Computed values

TM predicts that Ag13In2 [P-1, no. 2] has a near-Fermi-level density of states (DOS, window half-width ≈ 0.4 eV) of 0.281 states/eV per atom.

r2SCAN+SOC predicts that the neutral Cl vacancy (V_Cl) in Rb2TcCl6 [Fm-3m, no. 225] (36-atom cell) has a near-Fermi-level density of states (DOS, window half-width ≈ 0.4 eV) of 0.868 states/eV per atom.

DFT-r2SCAN predicts that neutral Y on the Pd site (Y_Pd) (site 1 of 3) in Y2Pd4Ga3Ge [P-4m2, no. 115] (30-atom cell) has a near-Fermi-level density of states (DOS, window half-width ≈ 0.4 eV) of 0.464 states/eV per atom.

DFT (LDA) predicts that TaMoRuCo2Rh3 [Pm, no. 6] has a near-Fermi-level density of states (DOS, window half-width ≈ 0.4 eV) of 0.850 states/eV per atom.

DFT-PBEsol predicts that SrMg2Rh2 [I4/mmm, no. 139] has a near-Fermi-level density of states (DOS, window half-width ≈ 0.4 eV) of 0.525 states/eV per atom, a shear modulus (VRH average) of 28.18 GPa, a Hill-averaged Young's modulus of 74.60 GPa, a C11 of 107.8 GPa, a C12 of 32.91 GPa and a C13 of 62.20 GPa.

DFT-PBEsol predicts that Co3Ni2Cu5 [P3m1, no. 156] has a near-Fermi-level density of states (DOS, window half-width ≈ 0.4 eV) of 0.750 states/eV per atom, a spin polarisation of the electronic states near the Fermi level of -50.31 % and a maximum site-projected spin moment of 1.718 μ_B.

DFT-PBEsol predicts that Sn3InGe11C3 [P1, no. 1] (middle pair) has a near-Fermi-level density of states (DOS, window half-width ≈ 0.4 eV) of 0.149 states/eV per atom.

DFT (LDA) predicts that the neutral Rh vacancy (V_Rh) in BaRhPtIn2 [P4/nmm, no. 129] (30-atom cell) has a near-Fermi-level density of states (DOS, window half-width ≈ 0.4 eV) of 0.532 states/eV per atom.

DFT-PBEsol gives MnTiVSe4 [P1, no. 1] a near-Fermi-level density of states (DOS, window half-width ≈ 0.4 eV) of 0.551 states/eV per atom and a maximum site-projected spin moment of 3.712 μ_B.

HSE03 gives Si substituting for Al in Sc5In2Al [Fmmm] (1 in 4) a near-Fermi-level density of states (DOS, window half-width ≈ 0.4 eV) of 0.884 states/eV per atom.

r2SCAN+SOC predicts that As substituting for N (As_N) (site 3 of 5) in InGa5N5Sb [P3m1, no. 156] (1 in 15) has a near-Fermi-level density of states (DOS, window half-width ≈ 0.4 eV) of 0.117 states/eV per atom.

DFT-HSE06 predicts that LaRhSi [P2_13, no. 198] has a near-Fermi-level density of states (DOS, window half-width ≈ 0.4 eV) of 0.307 states/eV per atom.

DFT-HSE06 predicts that a neutral Ni-on-Ag antisite (site 7 of 8) in NiAg8In5 [Pm] (28-atom cell) has a near-Fermi-level density of states (DOS, window half-width ≈ 0.4 eV) of 0.297 states/eV per atom.

DFT-PBEsol gives Ir4ZnSn7 [Fd-3m, no. 227] (far pair) (remark: doubtful) a near-Fermi-level density of states (DOS, window half-width ≈ 0.4 eV) of 0.529 states/eV per atom and an energy change ΔE on forming the pair from isolated defects of 0.052 eV.

vdW-DF-cx predicts that the neutral Ti vacancy (V_Ti) (next to 3 N) in Ti4Si2CN [P-3m1, no. 164] (32-atom cell) has a near-Fermi-level density of states (DOS, window half-width ≈ 0.4 eV) of 0.398 states/eV per atom.

DFT-PBEsol predicts that HfLi3AuHg [P3m1] has a near-Fermi-level density of states (DOS, window half-width ≈ 0.4 eV) of 0.536 states/eV per atom and a Γ-point frequency of the computational cell's topmost phonon branch of 366.5 cm^-1.

DFT-r2SCAN gives vanadium substituting for Mo in TiMoSi3C5 [P3m1, no. 156] (1 in 4) a near-Fermi-level density of states (DOS, window half-width ≈ 0.4 eV) of 0.272 states/eV per atom.

optB88-vdW gives TiIrZn2 [F-43m, no. 216] a near-Fermi-level density of states (DOS, window half-width ≈ 0.4 eV) of 0.656 states/eV per atom.

BLYP predicts that the neutral Ta vacancy (V_Ta) in ordered Ta0.5Nb0.5SiP [P4mm, no. 99] (24-atom cell) has a near-Fermi-level density of states (DOS, window half-width ≈ 0.4 eV) of 0.256 states/eV per atom.

DFT-r2SCAN gives a neutral Pt interstitial in Y2PtN2 [I4/mmm] (25-atom cell) a near-Fermi-level density of states (DOS, window half-width ≈ 0.4 eV) of 0.111 states/eV per atom.

optB88-vdW gives Ru3Pt4NiAl4 [Cm, no. 8] a near-Fermi-level density of states (DOS, window half-width ≈ 0.4 eV) of 0.751 states/eV per atom.

DFT-r2SCAN gives Li substituting for Al (Li_Al) in Cr3Si-type Nb3Al (6.25% Li) a near-Fermi-level density of states (DOS, window half-width ≈ 0.4 eV) of 1.188 states/eV per atom.

r2SCAN+rVV10 gives Pd2BiTe3 [P-3m1, no. 164] a near-Fermi-level density of states (DOS, window half-width ≈ 0.4 eV) of 0.461 states/eV per atom.

DFT-PBEsol gives Ru substituting for Nb (Ru_Nb) in AlB2-type NbB2 [P6/mmm, no. 191] (12.5% Ru) a near-Fermi-level density of states (DOS, window half-width ≈ 0.4 eV) of 0.331 states/eV per atom.

rev-vdW-DF2 predicts that the neutral Hf vacancy (V_Hf) (site 1 of 2) in Hf2Nb2TiC5 [R3m, no. 160] (40-atom cell) has a near-Fermi-level density of states (DOS, window half-width ≈ 0.4 eV) of 0.255 states/eV per atom.

DFT-HSE06 gives Nb substituting for Ta (Nb_Ta) (site 2 of 4) in Ta4WC2N3 [P3m1, no. 156] (1 in 16) a near-Fermi-level density of states (DOS, window half-width ≈ 0.4 eV) of 0.222 states/eV per atom.

DFT-r2SCAN predicts that Te substituting for S (Te_S) in Zr2S [P-3m1, no. 164] (1 in 9) has a near-Fermi-level density of states (DOS, window half-width ≈ 0.4 eV) of 0.438 states/eV per atom.

DFT-r2SCAN gives neutral Se on the Te site (Se_Te) in Sn3TeSe3 [P2_1/m, no. 11] (28-atom cell) a near-Fermi-level density of states (DOS, window half-width ≈ 0.4 eV) of 0.333 states/eV per atom.

DFT-HSE06 predicts that Br substituting for Se (Br_Se) (6-fold site) in Ba3MgY3Se8 [R-3m, no. 166] (1 in 16) has a near-Fermi-level density of states (DOS, window half-width ≈ 0.4 eV) of 0.227 states/eV per atom.

DFT-HSE06 predicts that HfWC [P31m, no. 157] has a near-Fermi-level density of states (DOS, window half-width ≈ 0.4 eV) of 0.340 states/eV per atom, a shear modulus (VRH average) of 139.4 GPa, a Hill-averaged Young's modulus of 356.0 GPa, a C11 of 440.0 GPa, a C12 of 175.8 GPa and a C13 of 168.1 GPa.

DFT-HSE06 predicts that ScTiNi4Al2 [Amm2] has a near-Fermi-level density of states (DOS, window half-width ≈ 0.4 eV) of 0.552 states/eV per atom.

BEEF-vdW predicts that Mo substituting for Zr (Mo_Zr) in ZrNbRu2 [P4/mmm, no. 123] (1 in 8) has a near-Fermi-level density of states (DOS, window half-width ≈ 0.4 eV) of 0.672 states/eV per atom.